| formula | symmetry | system | functional | remark | substitution energy [eV] |
|---|---|---|---|---|---|
| TiO$_2$-II | - | Cl-for-O substitution, 1 in 16 | r2SCAN meta-GGA | doubtful | 3.97 |
| tetragonal RbFe$_2$As$_2$ | I4/mmm, no. 139 | K-for-Rb substitution, 1 in 5 | DFT (PBEsol) | - | -0.01 |
| trigonal TaSiC$_2$ | P3m1, no. 156 | Nb-for-Ta substitution (site 1 of 4), 1 in 12 | MACE-MPA-0 (machine-learned potential) | - | 0.06 |
| SnSi5Ge6 | Pm | Ga substituting for Si (site 4 of 5), 1 in 10 | DFT-LDA | doubtful: it includes the strain energy of another functional's geometry | 0.10 |
| monoclinic ZrTiSe$_3$Te | Pm, no. 6 | Al-for-Ti substitution, 1 in 4 | rev-vdW-DF2 | - | 1.61 |
| Au2P3 | C2/m | Cd substituting for Au (2-fold site), 1 in 12 | PET-MAD-S 1.6+D3(BJ) (machine-learned potential) | - | 0.10 |
| tetragonal ScBiO$_2$Te | I4mm, no. 107 | Pb-for-Bi substitution, 1 in 5 | PET-OMat-S (machine-learned potential) | - | -0.19 |
| orthorhombic Sn$_2$GeSiO$_8$ | Cmmm, no. 65 | In-for-Sn substitution, 1 in 4 | SevenNet-l3i5 (machine-learned potential) | - | 1.44 |
| GaAl5N6 | R3 | Mg substituting for Al (site 3 of 3), 1 in 20 | DFT (PBE) | - | 3.32 |
| tetragonal Na$_2$Li$_2$Ba$_3$SrH$_{12}$ | P-4m2, no. 115 | Mg-for-Li substitution, 1 in 4 | PBE+D3(BJ) | doubtful: it includes the strain energy of another functional's geometry | 0.90 |
| Sn3GeO8 | Cmmm | Sb substituting for Sn (site 2 of 2), 1 in 6 | DFT (PBEsol) | doubtful | 1.33 |
| monoclinic ordered Si$_{0.5}$Ge$_{0.125}$Sn$_{0.375}$ | Cm, no. 8 | As-for-Ge substitution, 1 in 4 | SevenNet-l3i5 (machine-learned potential) | - | 0.45 |
| Cu6Hg3As4S12 | R3 | O substituting for S (site 4 of 4), 1 in 12 | DFT (PBEsol) | - | -0.61 |
| cubic Mg$_3$CuO$_4$ | Pm-3m, no. 221 | Fe-for-Mg substitution, 1 in 12 | DFT (PBEsol) | doubtful | 3.87 |
| w-AlN | - | Ga-for-Al substitution, 1 in 24 | DFT-LDA | - | 1.90 |
| Mo2ReS8W | Pmm2 | point defect Bi_{Mo} (site 2 of 2), substitution level 1/4 | LAK | doubtful: it includes the strain energy of another functional's geometry | 6.28 |
| tetragonal Hf$_3$N$_4$ | I4$_1$/amd, no. 141 | Bi-for-Hf substitution (4-fold site), 1 in 12 | DFT (PBEsol) | - | 6.01 |
| PdSi | P213 | As substituting for Si, 1 in 16 | r²SCAN+rVV10 | doubtful: it includes the strain energy of another functional's geometry | 0.34 |
| Cu2ZnSnS4 | I-4 | Nb substituting for Sn, 1 in 4 | MACE-MPA-0 (machine-learned potential) | - | -1.12 |
| rock-salt ThN | - | Br-for-N substitution, 1 in 16 | r²SCAN+SOC | doubtful: it includes the strain energy of another functional's geometry | 3.19 |
| Ga3AlAs2P2 | P1 | Cd substituting for Ga (site 3 of 3), 1 in 12 | r2SCAN meta-GGA | - | 1.53 |
| shandite Co$_3$InSnS$_2$ | - | Bi-for-Sn substitution, 1 in 4 | DFT-LDA | doubtful: it includes the strain energy of another functional's geometry | 0.93 |
| trigonal Sn$_2$CdSeTe$_2$ | P3m1, no. 156 | Cl-for-Se substitution, 1 in 4 | PET-MAD-S 1.6 (machine-learned potential) | - | -0.51 |
| AlGa2InO6 | R3, No. 146 | Sn_{Al} center, substitution level 1/4 | r2SCAN meta-GGA | - | 5.72 |
| Be3P2 | Ia-3 | Mg substituting for Be, 1 in 24 | r²SCAN+D3(BJ)-ATM | - | -0.17 |
| cubic K$_2$TaNbO$_6$ | Fm-3m, no. 225 | Na-for-K substitution, 1 in 6 | MACE-MPA-0 (machine-learned potential) | - | 0.16 |
| cubic Mo$_3$Si | Fm-3m, no. 225 | Al-for-Si substitution, 1 in 8 | r2SCAN meta-GGA | - | 0.11 |
| trigonal GeSi$_4$C | P3m1, no. 156 | Sb-for-Ge substitution, 1 in 4 | LAK | doubtful: it includes the strain energy of another functional's geometry | 0.82 |
| orthorhombic RuIr$_2$NiSi$_8$ | Cmmm, no. 65 | Zn-for-Ir substitution, 1 in 4 | r²SCAN+rVV10 | - | 2.56 |
| trigonal WMoSe$_3$Te | P3m1, no. 156 | P-for-Te substitution, 1 in 4 | SevenNet-0 (machine-learned potential) | doubtful: it includes the strain energy of another functional's geometry | -0.34 |
| rhombohedral ordered Al$_{0.5}$In$_{0.5}$ | R-3m, no. 166 | Zn-for-In substitution, 1 in 16 | DFT (PBE) | - | -0.14 |
| Ge3Si | P3m1 | Al substituting for Ge (site 5 of 9), 1 in 27 | DFT (PBEsol) | - | 0.42 |